Calculated properties

Calculations on LiCa₃OsO₆ (No. 167) with DFT-r2SCAN yield a computed E_gap of 1.47 eV.